[PBEsol] α-cristobalite SiO2(101) with 4.9 single silanols per nm², band of the bend of OH bonded to Si (mixed with the Si-O stretch of OH bonded to Si; motion of the slab's own bonds; 6 modes per cell) at the reacting site after the step O-SiMe3* + WF6 → O-WF5* + SiMe3F (earlier: SiMe3(NMe2) binds at O-H and loses NMe2 as HNMe2), 1.6 nm² cell (remark: not checked against measurements; the product may have lower forms): absolute IR intensity A per cell (E-field perpendicular to the surface) = 290 km/mol